Computed values

According to r²SCAN, monoclinic palladium telluride (PdTe₅) in No. 12 (-1% biaxial strain in the (001) plane) has a DOS within ~0.2 eV of EF of 0.158 states/eV per atom, an energy difference ΔE with respect to the unstrained lattice of 0.960 meV/atom and a direction-averaged in-plane stress σip (positive for tension) of -0.512 GPa.

At the rVV10 level, tetragonal Pb₅Se₄Te in No. 87 shows a calculated direct gap Eg,dir of 0.395 eV.

At the HSE level, tetragonal Rb₂CdGeSe₄ in No. 82 (on the lattice of K2CdGeSe4) shows a mean NN distance of 2.646 angstrom and a mean radius of the first coordination shell around the rubidium site of 3.536 angstrom.

At the PBEsol+DMFT level, tetragonal intermetallic TaMnAl₂ in No. 123 (on the lattice of VMnAl2) shows a largest long-lived d-shell local moment in the paramagnetic state of 1.985 μB and a highest instantaneous on-site magnetic moment of the d electrons of 2.557 μB.